First-principles data

When Cs2Ni2CoSe4 (P-1) is calculated with hybrid DFT (HSE06), the magnetic moment per atom is 0.11 μ_B/atom.
We ran DFT (r2SCAN) on Ca₂Co₂Rh₃B₄ (Fmmm) and found that its density is 6.44 g/cm³, its energy above the convex hull of competing phases is 41 meV per atom, its E_coh per atom is 5.47 eV atom⁻¹ and its electronic DOS g(EF) is 0.35 per eV per atom.
We ran DFT (r2SCAN) on ZrTi3C2 (R-3m) and found that its formation energy per atom is -0.72 eV atom⁻¹.
When PtCrO₄ (I4₁md) is calculated with DFT (r2SCAN), the magnetic moment per atom is 0.33 μ_B/atom.
We ran DFT (r2SCAN) on K₂ZnSiTe₄ (I4̄2m) and found that its B0 is 21 GPa.
When SbSiSe (C2/m) is calculated with r2SCAN+rVV10, the V/N is 27.8 Å³ per atom.
When Tl2HgSiTe4 (I-42m) is calculated with r2SCAN+rVV10, the density is 7.58 g/cm³, the energy above the convex hull of competing phases is -19 meV per atom and the E_coh per atom is 2.79 eV atom⁻¹. When it is measured, the density is 7.687 g/cm³ (tetragonal, X-ray density).
When Li₃Al₂ (R3̄m) is calculated with DFT (r2SCAN), the V/N is 16.2 Å³ per atom.
When Y₂CSe (P6₃/mmc) is calculated with DFT (r2SCAN), the modulus of elasticity in shear is 73 GPa and the Young's modulus E is 177 GPa.
We ran DFT (r2SCAN) on wolframite-type iron(III) niobate and found that its largest atomic magnetic moment is 3.88 μ_B, its magnetic polarization J is 0.00 T and its energy of the lowest non-ferromagnetic order relative to the ferromagnetic state is -29 meV per magnetic atom.
We ran DFT (r2SCAN) on Ta₂Mn₃Ru (P6₃/mmc) and found that its B0 is 178 GPa.
We ran DFT (r2SCAN) on As₁₆S₁₇ (P1) and found that its density is 3.07 g/cm³, its energy above the convex hull of competing phases is 20 meV per atom and its E_coh per atom is 3.06 eV atom⁻¹.